Within PET-MAD-S 1.6 (machine-learned potential), a (11-20) slab of Ge2SiC (P3m1, trigonal) (7.0 Å thick film) is found to have a surface energy per unit area of 0.67 J m⁻².

Within DFT (PBE), GaAlIn8Sb10 (Cm, monoclinic) is found to have an E_form of -0.13 eV/atom.

Within DFT (PBE), a (11-20)-oriented film of NiAs (nickel arsenide) (around 7 angstroms thick, outermost nickel swapped out for cobalt) is found to have a work function of 4.95 eV.

Within DFT (PBEsol), substitutional carbon on the nitrogen site (next to 6 Hf) in Zr2Hf2N3 (R3m, rhombohedral) (1-in-12 replacement) is found to have a unit-cell edge length a of 3.190 Å, a cell parameter along the c axis of 31.66 Å, an average nearest-neighbor distance at the 6-coordinate dopant site of 2.250 Å and a relative change in volume per atom of 0.524 %.

Within PBE+D3(BJ), ordered In0.5Ga0.5Se (R3m, rhombohedral) is found to have a unit-cell edge length a of 3.894 Å, a cell parameter along the c axis of 24.42 Å, a crystallographic density Dx of 5.320 g/cc, an average nearest-neighbor distance of 2.570 Å and an average interlayer distance d of 8.139 Å.

Within MACE-MPA-0 (machine-learned potential), Ti2LiNaO4 (C2/m, monoclinic) is found to have a lowest q = 0 optical phonon frequency ν_opt (minus sign if imaginary) of 97.01 cm⁻¹.

As substituting for Se (site 2 of 4) in Ga2TeSe (P3m1) (25% As) was studied in PBE+D3(BJ) (remark: doubtful), where its total spin moment ms of the cell equals 0.102 Bohr magnetons and its maximum local spin moment equals 0.038 Bohr magnetons.

Within HSE06@PBE, a (110) slab of MgGeP2 (magnesium germanium phosphide) (I-42d, tetragonal) (4.1 Å thick film) is found to have a computed energy gap of 2.08 eV. In experiments on bulk MgGeP2 (sphalerite, F-43m), the band gap is 2.0 eV.

Within DFT (PBEsol), a neutral vacant sulfur site (site 3 of 3) in ordered CdS0.75Se0.25 (P3m1, trigonal) (32 atoms per supercell) is found to have a computed largest eigenvalue gap in the neighborhood of the Fermi level of 1.106 eV and a computed HOMO-LUMO gap of 1.106 eV.

HfZrCN (P4/mmm) was studied in RPBE (remark: doubtful: it includes the strain energy of another functional's geometry), where its E_form equals -1.31 eV/atom.

P substituting for Si (site 4 of 6) in GeSi3 (Cm) (4.17% P) was studied in DFT-LDA, where its computed HOMO-LUMO gap equals 0.000 eV.

A (100) slab of KGaF4 (potassium tetrafluorogallate) (I-4m2, tetragonal) (14.9 Å thick film) was studied in DFT (PBEsol), where its IP equals 8.55 eV.